Simulation summary

| crystal | symmetry | case | method | remark | result |
|---|---|---|---|---|---|
| amorphous Si3N4 with 4.3 NH2 and 4.3 NH per nm² | - | C atom (bonded to H, O and 2 C) of intact adsorbed AlMe2(OiPr), coverage 0.86 per nm² | PBEsol ΔSCF on r2SCAN+rVV10 geometries | not checked against measurements; one small patch, and a learned potential made the glass; the surface is metastable, as it has a lower form | ΔBE(C 1s) vs. C bonded to H, O and 2 C in AlMe2(OiPr)(g) -1.74 eV |
| initially bare CoSi2(111), ending in a Si-Co-Si trilayer, after adsorbing 16.4 H per nm² | - | reaction H(g) → H(surface), surface area of 1.10 nm² per cell | r2SCAN+rVV10 | not checked against measurements | mean differential reaction energy over the range from zero to this coverage -2.68 eV |
| PtSi(011) surface step from NH₃* + Cl* to NH₂* + HCl* (terminating layer Si, crystal axes b < a < c) | - | - | harmonic transition-state theory on optB88-vdW//rev-vdW-DF2 | the same calculation in rev-vdW-DF2 missed its lab check on barriers | log10 of the forward rate coefficient in s⁻¹ per surface site at 200 °C, for unit coverages of the reactants 2.1; log10 of the forward rate coefficient in s⁻¹ per surface site at 300 °C, for unit coverages of the reactants 4.3; log10 of the forward rate coefficient in s⁻¹ per surface site at 400 °C, for unit coverages of the reactants 5.8; log10 of the reverse rate constant in s⁻¹ at 300 °C, per site at unit coverages 12.3 |
| Sc3Ni4Si4 | Immm | r2SCAN structure, axes a < b < c | r2SCAN + Boltzmann transport with a constant mean free path | not checked against measurements | orbital MR (B ⊥ I, Bλ = 100 T nm, three-axis average) 2.4 %; orbital MR (B ⊥ I, Bλ = 1000 T nm, three-axis average) 54 %; three-axis-averaged longitudinal orbital magnetoresistance at Bλ = 100 T·nm 1.3 %; three-axis-averaged longitudinal orbital magnetoresistance at Bλ = 1000 T·nm 22 % |